Computed values

At the r²SCAN level, the (100) surface of CaGa2Al2 (space group P4/nmm) (6.4 Å film) shows an average DOS within approximately ±0.2 eV of the Fermi level of 0.439 states/eV per atom. According to HSE06, a (100)-oriented Ti4N5 surface (space group #87) (slab thickness = 9.9 Å) has a theoretical band gap Eg of 0.00 eV. At the HSE06 level, PdAu6In (space group Fmmm) shows a volume per atom of 17.6 Å^3/atom. According to BLYP, a (010)-oriented Co2Pt2Cu surface (space group #44) (slab thickness = 7.2 Å) has a magnetic moment per atom of 0.84 μB/atom. At the r²SCAN level, a (010)-oriented Sc6Au5Ga surface (space group #65) (slab thickness = 7.1 Å) shows a workfunction of 3.73 eV. According to LDA+U, the (010) surface of MnZnF4 (space group P21/c) (7.2 Å film) (remark: not the ground state) has a largest local magnetic moment (spin contribution) of 4.562 μB. At the rVV10 level, a 2D slab of Ag2RhCl6 (space group #148) (2L) shows an average DOS within approximately ±0.2 eV of the Fermi level of 1.236 states/eV per atom. According to r²SCAN, Au5Ag6Sn (space group Immm) has an average DOS within approximately ±0.4 eV of the Fermi level of 0.277 states/eV per atom.